First-principles data

Sn2Pb3Se5S (C2/m, no. 12) by PET-MAD-S 1.6 (machine-learned potential) => frequency of the highest optical mode at Γ in the computed cell 199.8 cm⁻¹
niobium palladium silicide NbPdSi (Pnma, no. 62), (1 1 0) facet, film thickness 6.5 Å by hybrid DFT (HSE06) => computed energy gap 0.0 eV
HP3-silicon disulfide, substitutional Se impurity at the Si site, substitution level 1/8 by hybrid DFT (HSE06) => substitutional energy 4.6 eV
TaNb2N3 (Imm2), V substituting for Nb (site 2 of 2), 1 in 8 by r2SCAN+D3(BJ) => electronic DOS in a window of about ±0.4 eV centered on the Fermi energy 0.106 states/eV per atom
Ba2LaYSe4 (P2/m), neutral Y-on-Ba antisite (site 1 of 2), 32-atom cell by N12 => electronic DOS in a window of about ±0.4 eV centered on the Fermi energy 0.666 states/eV per atom
Ir4Co3Ru2 (Imm2) by DFT (PBEsol) => density ρ 16.73 g cm⁻³, mean nearest-neighbour (NN) spacing 2.583 Å, a-axis length 3.710 Å, lattice parameter b 7.869 Å, cell parameter along the c axis 7.805 Å, avg. distance from Co to its 12 NNs 2.613 Å
Cu3PSe4 (copper selenophosphate) (Pmn21, no. 31), substitutional Pt impurity at the Cu site (site 2 of 2), substitution level 1/12 by DFT (r2SCAN) => substitutional energy 1.2 eV
intermetallic Ni2AgCuAl6 (P3m1, no. 156), neutral Al-on-Ni antisite defect (site 1 of 2), supercell size: 40 atoms, reference: pure elements by hybrid DFT (HSE06) (remark: doubtful: it includes the strain energy of another functional's geometry) => defect formation energy 2.8 eV